{"formula": "a shorted capacitor of polar (Pca21) Hf0.5Zr0.5O2 (001) between Mo(110) electrodes", "case": "8 cation planes thick, ordered alloy, bcc Mo strained to fit the film, abrupt single-domain model, polarization counted from cubic fluorite, with 1 O removed for each outermost cation at its top interface, polarized toward the top interface", "xc": "r²SCAN+rVV10", "remark": "not checked against measurements", "Δ(E_CBM − EF) at the top interface relative to the stoichiometric termination [eV]": -0.98}
{"formula": "Ru/o-Hf0.5Zr0.5O2/Ru stack in short circuit ((111)-oriented Pca2_1 film, (0001)-oriented metal)", "case": "6 cation layers, ordered alloy, hcp Ru strained to match the film, abrupt interfaces, single domain, P referenced to cubic fluorite, 1/2 extra F per outermost cation at the top interface, P pointing away from that interface", "xc": "r²SCAN+rVV10", "remark": "not checked against measurements", "Δ(E_CBM − EF) at the top interface relative to the stoichiometric termination [eV]": -0.06}
{"formula": "shorted PbTiO3-based FeCAP (P4mm phase, (001) orientation) with Pt(001) electrodes", "case": "17 cation planes thick, ending in PbO, fcc Pt strained to fit the film, single domain, with Ba in place of all the outermost cations at its top interface, polarized toward the top interface", "xc": "PBEsol on r²SCAN+rVV10 geometries", "remark": "not checked against measurements; carriers spilled into the film in r2SCAN+rVV10, so barriers and fields reflect a pinned band edge, not the interface", "Δ(E_CBM − EF) at the top interface relative to the stoichiometric termination [eV]": -0.86}
{"formula": "W/o-Hf0.5Zr0.5O2/W stack in short circuit ((001)-oriented Pca2_1 film, (110)-oriented metal)", "case": "8 cation planes thick, ordered alloy, bcc W strained to fit the film, abrupt single-domain model, polarization counted from cubic fluorite, with 1 O removed for each outermost cation at its top interface, polarized away from the top interface", "xc": "TASK on r²SCAN+rVV10 geometries", "remark": "not checked against measurements", "Δ(E_CBM − EF) at the top interface relative to the stoichiometric termination [eV]": -0.13}
{"formula": "short-circuited TiN(111)/Al0.67Sc0.33N(0001)/TiN(111) capacitor with a wurtzite film and Ti-terminated electrodes", "case": "8 cation planes thick, ordered alloy with zigzag chains of the rarer cation, rock-salt TiN strained to fit the film, single domain, with 1/3 N added for each outermost cation at its top interface, polarized toward the top interface", "xc": "RPBE on r²SCAN+rVV10 geometries", "remark": "not checked against measurements; the electrode is strained by up to 5.6%", "Δ(E_CBM − EF) at the top interface relative to the stoichiometric termination [eV]": -0.16}